Within DFT (r2SCAN), Cu₂NiSn(001) surface in Cmcm, orthorhombic (6.5 Å thin film) (remark: doubtful) is found to have a density of states within about 0.2 eV of the Fermi energy of 0.577 states/eV per atom.
TiW4 in Fmmm was studied in DFT (PBEsol), where its density of states within about 0.2 eV of the Fermi energy equals 0.678 states/eV per atom.
Mn₂SiGe(100) surface in P2₁, monoclinic (9.1 Å thin film) was studied in DFT (PBEsol), where its density of states within about 0.2 eV of the Fermi energy equals 0.609 states/eV per atom, its spin polarization around the Fermi energy equals -23.47 % and its largest on-site spin moment equals 2.716 Bohr magnetons.
Within DFT-LDA, HfTiGe₂Si₂(100) surface in C2, monoclinic (8.7 Å thin film) is found to have a density of states within about 0.2 eV of the Fermi energy of 0.484 states/eV per atom.
The (110) surface of B2 CoFe in Pm-3m (15.8 Å film) was studied in DFT (PBEsol), where its density of states within about 0.2 eV of the Fermi energy equals 0.696 states/eV per atom, its spin polarization around the Fermi energy equals -55.06 % and its largest on-site spin moment equals 2.836 Bohr magnetons.
Within DFT-LDA, RuNiAl₄ in R3̄m, rhombohedral is found to have a density of states within about 0.2 eV of the Fermi energy of 0.544 states/eV per atom.
Within DFT (r2SCAN), TiIrO₄ in Cmmm, orthorhombic is found to have a density of states within about 0.2 eV of the Fermi energy of 0.371 states/eV per atom.
Within DFT (PBE), TiCrH(010) surface in Amm2, orthorhombic (8.0 Å thin film) (remark: doubtful) is found to have a density of states within about 0.2 eV of the Fermi energy of 0.945 states/eV per atom.
Within DFT (PBEsol), NbTa(100) surface in Cmmm, orthorhombic (6.5 Å thin film) is found to have a density of states within about 0.2 eV of the Fermi energy of 1.444 states/eV per atom.
TiTaSi₄ in Amm2, orthorhombic was studied in optB86b-vdW, where its density of states within about 0.2 eV of the Fermi energy equals 0.444 states/eV per atom.
CuPt-ordered In₂AsSb was studied in DFT (PBE) (remark: doubtful), where its density of states within about 0.2 eV of the Fermi energy equals 0.036 states/eV per atom.
Within DFT (r2SCAN), FeMoAs₂(100) surface in Pmn2₁, orthorhombic (10.0 Å thin film) is found to have a density of states within about 0.2 eV of the Fermi energy of 0.525 states/eV per atom, a spin polarization around the Fermi energy of -40.62 % and a largest on-site spin moment of 2.731 Bohr magnetons.
Within DFT (PBEsol), TaNb₂CN₂(001) surface in Immm, orthorhombic (9.4 Å thin film) is found to have a density of states within about 0.2 eV of the Fermi energy of 0.552 states/eV per atom.
titanium monosilicide in Cmmm, orthorhombic was studied in DFT (r2SCAN), where its density of states within about 0.2 eV of the Fermi energy equals 0.546 states/eV per atom and its average Fermi velocity equals 4.751 10⁵ m/s.
MnP-type zirconium monotelluride in Pnma, orthorhombic was studied in DFT (PBE), where its density of states within about 0.2 eV of the Fermi energy equals 0.393 states/eV per atom.
CrTaN₂(010) surface in Cm, monoclinic (4.1 Å thin film) was studied in DFT-LDA (remark: not the ground state), where its density of states within about 0.2 eV of the Fermi energy equals 0.775 states/eV per atom, its spin polarization around the Fermi energy equals -0.56 % and its largest on-site spin moment equals 1.345 Bohr magnetons.